Calculations on the reaction [C4H10O3P]* + Ru(chd)(CO)3 → [C4H10O3P]Ru(chd)(CO)2* + CO (Ru(chd)(CO)3 = tricarbonyl(1,3-cyclohexadiene)ruthenium) at a full inhibitor layer of butylphosphonic acid (bound by BuPO3H2 + OH* → PC4H10O3* + H2O; 3.4 per nm²) on amorphous SiO2 with 4.1 OH per nm² (1.45 nm² cell, gas at 10 Pa) with transition-state theory on HSE06-D3(BJ)//r2SCAN+rVV10 (remark: not checked against measurements; from a constrained structure, not a true saddle; one patch of a glass that a learned potential made; the slab has a lower form; with estimated vibrations) yield an Arrhenius activation energy referenced to the adsorbed state at 250 °C of 1.78 eV, a log10(k/s⁻¹) from the adsorbed state at 250 °C of -3.2, a log10 of the rate constant of the reverse reaction in s⁻¹ at 250 °C of 9.3 and a base-10 logarithm of the reactive sticking coefficient, 250 °C of -16.1.
Calculations on the reaction N-H* + MoO2Cl2 → N-MoO2Cl* + HCl at a full inhibitor layer of butyltrihydroxysilane (bound by Si(nBu)(OH)3 + NH2* → SiC4H11O3* + NH3; 3.4 per nm²), less one molecule per cell, on amorphous Si₃N₄ with 4.3×10¹⁴ cm⁻² NH₂ and 4.3×10¹⁴ cm⁻² NH (lateral cell area 1.16 nm², under 10 Pa of gas) with transition-state theory on ωB97M-V//r2SCAN+rVV10 (remark: not checked against measurements; an unconfirmed saddle; its edge-sharing tetrahedra may be unusually reactive; one patch of a glass that a learned potential made; the reference layer relaxed to a lower form; the slab has a lower form; with estimated vibrations) yield an Arrhenius activation energy referenced to the adsorbed state at 400 °C of 0.45 eV, a log10(k/s⁻¹) from the adsorbed state at 400 °C of 9.9 and a base-10 logarithm of the reactive sticking coefficient, 400 °C of -1.7.
Calculations on the reaction Ru(EtCp)2 → C14H17Ru* + H* (by C-H scission; Ru(EtCp)2 = bis(ethylcyclopentadienyl)ruthenium) at a full inhibitor layer of 1,2-ethanedithiol (bound by ethanedithiol → C2H5S2* + ½ H2; 3.2 per nm²), less one molecule per cell, on pristine Ru(0001) (lateral cell area 1.57 nm², under 10 Pa of gas) with transition-state theory on rev-vdW-DF2//r2SCAN+rVV10 (remark: not checked against measurements; with estimated vibrations) yield an Arrhenius activation energy referenced to the adsorbed state at 250 °C of 0.33 eV, a log10(k/s⁻¹) from the adsorbed state at 250 °C of 9.7, a log10 of the rate constant of the reverse reaction in s⁻¹ at 250 °C of 6.5 and a base-10 logarithm of the reactive sticking coefficient, 250 °C of -0.1.
Calculations on the reaction Hthd → C11H19O2* + H* (in which further bonds part too; Hthd = 2,2,6,6-tetramethyl-3,5-heptanedione (enol)) on pristine W(110) (lateral cell area 1.48 nm², under 10 Pa of gas) with transition-state theory on optB88-vdW//r2SCAN+rVV10 (remark: r2SCAN+rVV10 missed its lab check on sticking probabilities) yield an Arrhenius activation energy referenced to the adsorbed state at 250 °C of 0.51 eV, a log10(k/s⁻¹) from the adsorbed state at 250 °C of 7.9 and a base-10 logarithm of the reactive sticking coefficient, 250 °C of 0.0.